| Compound | Symmetry | Case | Theory | Remark | Result |
|---|---|---|---|---|---|
| α-cristobalite SiO2(101) with 4.9 single silanols per nm² | - | reaction O-SiMe3* + Sn(NMe2)4 → O-Sn(NMe2)3* + SiMe3(NMe2) (inhibitor's displacement; following O-H* + SiMe3(NMe2) → O-SiMe3* + HNMe2; the grafted Si is bonded to one O of the surface), 1.63 nm² cell | r2SCAN+rVV10 | not checked against measurements; a lower path may exist | activation barrier (from the adsorbed state) 2.23 eV; transition-state energy (relative to the separated reactants) 0.91 eV; reverse barrier (from the adsorbed products) 1.18 eV |
| single hydrogen atom at an oxygen vacancy site in amorphous In-Ga-Zn oxide, cation ratio In:Ga:Zn = 10:1:1 | - | q = +1, d(H–Ga) = 1.63 Å, d(H–In) = 2.33 Å, d<sub>min</sub>(H···O) = 2.79 Å | r2SCAN | a learned potential made the glass; this method's wavenumbers just missed their lab check | highest harmonic wavenumber of H 1562 cm-1; Bader charge of H -0.46 e |
| an isolated pair of neutral N and Au atoms | - | lowest electronic state found, head-on collision, by centre-of-mass energy | scalar-relativistic PBE0 | not checked against measurements | distance of closest approach (at 1000 eV) 0.4749 Å; distance of closest approach (at 3000 eV) 0.3186 Å |
| hexagonal TaN | #187 | freestanding 0.76 nm thick membrane with (10-10) surface orientation, made, asymmetric slab of 6 atomic layers, Ta-terminated top surface, T = 300 K, transport along [0001] | RPBE on rescaled r2SCAN geometries | not checked against measurements | ballistic conductance per width (Fermi level shifted by -0.2 eV) 3.40 G₀/nm; ballistic conductance per width (Fermi level shifted by -0.1 eV) 3.68 G₀/nm; ballistic conductance per width (Fermi level shifted by +0.1 eV) 4.86 G₀/nm; ballistic conductance per width (Fermi level shifted by +0.2 eV) 5.04 G₀/nm |